First-principles data

Crystal  Space group  Case  Method  Remark  Substitution energy [eV]
GeSe2  C2/m  Cl substituting for Se, 1 in 24  HSE06+D3(BJ)  doubtful: a missing or small moment may come from starting with too little spin, or none  0.5
antiperovskite La3InO  Pm-3m  Bi_In center, 1 out of 8  PET-OMAD-S (machine-learned potential)  -  -0.9
YAlGeO5  Pbam  Sn_Al center, 1 out of 4  DFT-r2SCAN  -  7.3
Ni9In2Sn  P4/mmm  Pd_Ni center (site 1 of 4), 1 out of 36  DFT-r2SCAN  -  -0.2